{"compound": "tetragonal intermetallic BaLa2Hg3", "space_group": "P4/mmm", "method": "PBEsol", "lowest zone-center optical phonon frequency (negative if imaginary) [cm⁻¹]": 37.84}
{"compound": "cubic intermetallic RhCuAl6", "space_group": "Fm-3m", "method": "PBEsol", "lowest zone-center optical phonon frequency (negative if imaginary) [cm⁻¹]": 76.40}
{"compound": "NaLiCdO2", "space_group": "P3m1", "system": "+3% biaxial strain in the (11-20) plane, other dimensions held", "method": "r²SCAN", "lowest zone-center optical phonon frequency (negative if imaginary) [cm⁻¹]": 112.5, "ε_∞ (isotropic average)": 3.911, "isotropically averaged refractive index n(λ → ∞)": 1.978}
{"compound": "monoclinic lutetium scandium indium sulfide LuScIn4S8", "space_group": "C2/m", "system": "biaxially strained by -3% in the (010) plane", "method": "r²SCAN", "lowest zone-center optical phonon frequency (negative if imaginary) [cm⁻¹]": 50.38}